Calculated properties

Compound	Space group	Case	Method	Remark	Result
hexagonal SiC	#186	Si-site N at the C core of the vacancy-type Frank partial dislocation, 4H polytype, b = 1/4[0001], ξ along ⟨11-20⟩, faulted (0001) plane, lowest-energy core among those searched, 12.3 Å line length per defect	r2SCAN	-	shortest interatomic distance to N at the core in charge state +1 1.47 Å; Löwdin charge on N at the dislocation core in charge state +1 -0.21 e; lowest-energy site to core center distance (q = +1) 1.2 Å; excess Voronoi cell volume in the defect-free core at its preferred segregation site (charge state +1) -1.9 %
cubic Si	#227	interstitial N at the Frank partial of vacancy type, Burgers vector 1/3⟨111⟩, line along ⟨110⟩, fault plane (111), core structure: 5/7 ring, with every atom fourfold, one defect per 15.4 Å of line	r2SCAN	-	shortest interatomic distance from N in the bulk crystal (charge state 0) 1.72 Å; Löwdin charge of N in the bulk, charge state 0 -0.94 e; Hirshfeld moment on the N atom in the bulk crystal (q = 0) 0.04 μB; relaxation volume Ω_rel in the bulk for charge state 0 4.6 Å³
cubic Ge	#227	N dopant at an Ge lattice site, 1/2⟨110⟩{001} Lomer edge dislocation,, Burgers vector 1/2⟨110⟩, line along ⟨110⟩, glide plane (001), core structure: 5/7 ring, one defect per 16.1 Å of line	r2SCAN	the crystal between the cell's cores is strongly sheared	shortest interatomic distance to N at the core in charge state +1 2.02 Å; Löwdin charge on N at the dislocation core in charge state +1 -0.66 e; lowest-energy site to core center distance (q = +1) 4.5 Å; excess Voronoi cell volume in the defect-free core at its preferred segregation site (charge state +1) -10.7 %